| Formula | Symmetry | Theory | Formation enthalpy [eV per atom] |
|---|---|---|---|
| Ta₂Ti₃Ge | R3̄m, rhombohedral | PBEsol | -0.1 |